- cubic SrAg3O4 (Pm-3n, No. 223): r²SCAN electric field gradient V_zz at Ag 10.8 ×10²¹ V/m², EFG asymmetry parameter η at the Ag site 0.00, electric field gradient V_zz at Sr 0.00 ×10²¹ V/m², electric field gradient V_zz at O -12.9 ×10²¹ V/m², EFG asymmetry parameter η at the O site 0.00, abs(C_Q) for O 8.01 MHz
- 8H-Ba2CrTaO6: r2SCAN+U shifted to the HSE06 gap refractive index n (λ → ∞) 2.12, high-frequency relative permittivity 4.48, refractive index at 589 nm 2.17, birefringence Δn at long wavelengths 0.025, birefringence value (Δn) at λ = 589 nm 0.032, constringence 29
- monoclinic Zr3Pd4P4 (Pm, No. 6): r²SCAN volume-normalized absorption cross section of a small nanosphere in water (400–700 nm) 12 μm²/μm³, volume-normalized absorption cross section of a small nanosphere in water (700–1350 nm) 3.7 μm²/μm³
- Fr2NaLuBr6 (Fm-3m): r2SCAN with spin–orbit coupling VB spin splitting 0.00 meV, k-linear spin-splitting coefficient of the valence band 0.00 eV Å, SOC-induced conduction-band spin splitting 0.00 meV, CB spin-splitting coefficient α 0.00 eV Å
- monoclinic Rb2SmTmS4 (P2/m, No. 10): r2SCAN+rVV10 electron effective mass for density of states calculations 1.1 mₑ, effective DOS N_c (T = 300 K) 2.9e+19 per cm³, spacing of the two lowest CBs 0.01 eV, effective mass of holes 0.88 mₑ, hole DOS mass m_dh 1.7 mₑ, effective density of states at the valence band edge at 300 K 5.6e+19 per cm³
- monoclinic Ag2ThBr8 (C2/m, No. 12): r2SCAN+rVV10 hole DOS mass m_dh 3.7 mₑ, effective density of states at the valence band edge at 300 K 1.8e+20 per cm³, energy offset between the first and second valence bands 0.00 eV
- MgIr4ZnGa2 (P4/mmm): r²SCAN (remark: metallic, and in good metals electrons carry most of the heat) Pugh's ratio B/G 2.04, longitudinal sound velocity 4.98 km s⁻¹, shear-wave speed c_s 2.71 km s⁻¹, mean sound velocity v_m 3.03 km s⁻¹, T_D 375 K, κ_min 1.0 W/m·K
- cubic YSn3: r²SCAN imaginary part of the interband dielectric function at 3 eV 13, imaginary part of the interband dielectric function at 5 eV 7.3
- rhombohedral Na3Tl3VBr8 (R-3m, No. 166): r2SCAN+U+rVV10 electron effective mass 0.60 mₑ
- orthorhombic Cs4As3 (Cmcm, No. 63): r2SCAN+rVV10 shortest As–As distance 2.41 Å, Cs–As nearest-neighbor distance 3.68 Å
- hexagonal PdPtGe (P-62m, No. 189): r²SCAN bandgap calculated with spin–orbit coupling (SOC) 0.00 eV
- monoclinic Y5CuW8O32 (C2, No. 5): r²SCAN Y 4d PDOS per atom integrated over occupied states 1.1, normalized first moment of the occupied Y 4d projected density of states about the VBM -5.56 eV, Cu 3d PDOS per atom integrated over occupied states 9.7, normalized first moment of the occupied Cu 3d projected density of states about the VBM -0.53 eV, W 5d PDOS per atom integrated over occupied states 3.1, normalized first moment of the occupied W 5d projected density of states about the VBM -6.57 eV
- monoclinic C7H14BiNO2S2 (P2_1, No. 4): r2SCAN+rVV10 H–C nearest-neighbor distance 1.09 Å, C–O nearest-neighbor distance 1.23 Å, N–C nearest-neighbor distance 1.47 Å, C–S nearest-neighbor distance 1.83 Å, Bi–O nearest-neighbor distance 2.32 Å
- orthorhombic KPuIrO6 (Imma, No. 74): r2SCAN+U plasma frequency 1.51 eV, √⟨v_F²⟩ 2.77 ×10⁵ m/s, interconnect figure of merit ρλ 67.0 ×10⁻¹⁶ Ω m², lowest free-carrier plasma energy 0.89 eV, maximum plasma energy ħω_p 2.28 eV, ρλ product along the best axis 34.3 ×10⁻¹⁶ Ω m²
- monoclinic Na2Mn(NH2)4 (P2_1/c, No. 14): r²SCAN Pugh's ratio B/G 1.69, longitudinal sound velocity 4.30 km s⁻¹, shear-wave speed c_s 2.47 km s⁻¹, mean sound velocity v_m 2.74 km s⁻¹, T_D 388 K, κ_min 1.2 W/m·K
- monoclinic NaMgPSO3·9H2O (P2_1, No. 4): r2SCAN+rVV10 abs(C_Q) for Mg 1.21 MHz, highest Mg NQR frequency 0.331 MHz, electric field gradient V_zz at P 1.47 ×10²¹ V/m², EFG asymmetry parameter η at the P site 0.39, electric field gradient V_zz at S 15.4 ×10²¹ V/m², EFG asymmetry parameter η at the S site 0.00
- orthorhombic BaAu (Cmcm, No. 63): r²SCAN volume-normalized absorption cross section of a small nanosphere in water (400–700 nm) 33 μm²/μm³, volume-normalized absorption cross section of a small nanosphere in water (700–1350 nm) 10 μm²/μm³
- monoclinic CsZnF4 (C2/c, No. 15): r²SCAN separation of the two highest valence bands in the VBM spin channel 0.00 eV
- orthorhombic SrPtBi (Pnma, No. 62): r2SCAN+rVV10 atomic volume 26 Å³ per atom
- cubic WNi4Ru (F-43m, No. 216): r²SCAN mean Bader effective charge Q_B of W 0.91 e, mean Bader effective charge Q_B of Ni -0.17 e, mean Bader effective charge Q_B of Ru -0.22 e
- BaY4In5 (P4/mmm): r²SCAN Ba 5p PDOS per atom integrated over occupied states 5.9, normalized first moment of the occupied Ba 5p projected density of states about E_F -14.20 eV, Y 4d PDOS per atom integrated over occupied states 2.1, normalized first moment of the occupied Y 4d projected density of states about E_F -2.01 eV, In 5s PDOS per atom integrated over occupied states 1.3, normalized first moment of the occupied In 5s projected density of states about E_F -5.67 eV
- rhombohedral Ta3VSe8 (R-3m, No. 166): r2SCAN+rVV10 mean Bader effective charge Q_B of Ta 1.79 e, mean Bader effective charge Q_B of V 1.32 e, mean Bader effective charge Q_B of Se -0.84 e
- monoclinic Ca4Cu2Ag5 (P2/m, No. 10): r²SCAN elastic constant C44 25.4 GPa, elastic constant C55 16.1 GPa, elastic constant C66 25.0 GPa, elastic constant C15 -8.1 GPa, elastic constant C25 -1.1 GPa, elastic constant C35 -0.4 GPa
- C16H18Cs2N4O12V2 (P-1): r2SCAN+rVV10 modulus of rigidity 8.2 GPa, Young's modulus 21.5 GPa, Poisson's coefficient ν 0.31, density 2.34 g/cm3, incompressibility K 15.6 GPa, universal anisotropy index A^U 6.8